Simulation summary

When a zirconium–carbon defect pair (Zr_Al–C_N) in w-aluminum nitride (charge -1, spin 1/2, about Cs symmetry, nucleus: Al with 4 N at 1.87 to 1.93 Å, 2.91 Å from the atom with the most spin, mean of 2 alike) is calculated with DD-PBE0 on HSE06 geometries, the quadrupole coupling eQVzz/h of ²⁷Al is -2.71 MHz and the net spin on the atom (in its Voronoi cell) is 0.051 electrons.
We ran DD-PBE0 on HSE06 geometries on Ge on Al's site next to Hf on Al's site in alpha-Al2O3 (R-3c) (charge -1, spin 1/2, about C3 symmetry, nucleus: Al with 6 O at 1.86 to 1.99 Å, 3.33 Å from the atom with the most spin) and found that its quadrupole coupling eQVzz/h of ²⁷Al is 2.54 MHz and its net spin on the atom (in its Voronoi cell) is 0.010 electrons.